Q: What does r²SCAN+rVV10 give for ZnRb₂SiS₄ in C2, monoclinic?
A: The magnetic moment is 0.0 μB per atom.

Task: estimate the r²SCAN+U result for lanthanum iron molybdenum oxide (LaFeMoO₆) in P2₁/m, monoclinic.
Answer: magnetic moment 0.0 μB per atom

Task: estimate the HSE result for CuPt-type GaInP₂.
Answer: magnetic moment 0.0 μB per atom

Task: estimate the HSE06+D3 result for ScOCl in Pmmn.
Answer: magnetic moment 0.0 μB per atom

Task: estimate the r²SCAN+U result for actinium nickel palladium oxide (Ac₂NiPdO₆) in Fm-3m, cubic.
Answer: magnetic moment 0.0 μB per atom

Q: What does r²SCAN+rVV10 give for cesium beryllium telluride (Cs₂BeTe₂) in Ibam, orthorhombic?
A: The magnetic moment is 0.0 μB per atom.

Task: estimate the r²SCAN result for Cd2PdO4 in Pbam.
Answer: magnetic moment 0.0 μB per atom

Task: estimate the GGA-PBE result for sodium cobalt sulfide (NaCoS₂) in I-42d, tetragonal.
Answer: magnetic moment 0.0 μB per atom

Q: What does r²SCAN give for CsAuSb in Cmcm?
A: The magnetic moment is 0.0 μB per atom.

Q: What does r²SCAN give for Lu5Pt2In4 in Pbam?
A: The magnetic moment is 0.0 μB per atom.

Q: What does r²SCAN give for Ca2TiF6 in P-3m1?
A: The magnetic moment is 0.2 μB per atom.

Q: What does r²SCAN give for intermetallic WNiBe in Cmcm, orthorhombic?
A: The magnetic moment is 0.0 μB per atom.